Simulation summary

Calculations on a Si atom (bonded to 1 N at 1.75 Å and 3 C at 1.85 to 1.96 Å; 3.0 Å from the defect's centre; 2.2 Å into the 4H-SiC from the interface) at interstitial H (charge +1; 4.8 Å into the 4H-SiC from the interface) in a stack of N-incorporated SiO2 on 4H-SiC(11-20) with HSE06 ΔSCF (remark: atoms' shifts narrowly missed their lab check; one small model of the interface; the frozen core made Si's shifts 12% too large in test molecules) yield a core-level Si 2p binding-energy shift (relative to the same atom without the defect) of 1.15 eV.